Computed values

DFT (PBE) predicts that ordered Cd0.6Zn0.4S (space group R3m, rhombohedral) (under uniaxial strain of -2% in the [11-20] direction) has a conduction-band effective mass of 0.14 m₀.
DFT (PBE) predicts that ordered Ba0.5Sr0.5O (space group R-3m, rhombohedral) (-1.5% (0001) biaxial strain) has a conduction-band effective mass of 0.50 m₀.
PBE+D3(BJ) gives gallium aluminum arsenide (Ga2AlAs3) (space group C222, orthorhombic) a conduction-band effective mass of 0.05 m₀.
r2SCAN+rVV10 predicts that ordered SnS0.25Se0.25Te0.5 (space group Pm, monoclinic) (remark: doubtful) has a conduction-band effective mass of 0.14 m₀.
r2SCAN+rVV10 predicts that ordered Mo0.75W0.25Te2 (space group Imm2, orthorhombic) ((010) biaxial strain, ε∥ = +2%, ε⊥ = 0) has a conduction-band effective mass of 0.71 m₀.
GFN1-xTB (tight binding) gives ordered W0.5Mo0.5S0.5Se1.5 (space group Pmn2_1, orthorhombic) (-0.5% (010) biaxial strain) a conduction-band effective mass of 0.85 m₀.
DFT (PBE) gives copper scandium aluminum oxide (Cu2ScAlO4) (space group C2/m, monoclinic) (under uniaxial strain of +0.5% in the [010] direction) a conduction-band effective mass of 0.63 m₀.
DFT-LDA predicts that ordered Mg0.4Zn0.6O (space group Imm2, orthorhombic) (+1% (001) biaxial strain) has a conduction-band effective mass of 0.24 m₀.